Simulation summary

Crystal, Space group, Theory, Remark, Energy of mixing from CuInF4 and CuAlF4 in the Cmmm structure [meV/atom]
InAlCu2F8, Immm, r2SCAN meta-GGA, doubtful: it includes the strain energy of another functional's geometry, 9.306